[HSE06 hybrid DFT] tetragonal Rh3Hg4Tl2 [I4/mcm]: computed band gap = 0.00 eV
[HSE06 hybrid DFT] orthorhombic Rb2NaGaAs2 [Pccm]: computed minimum direct energy gap = 1.51 eV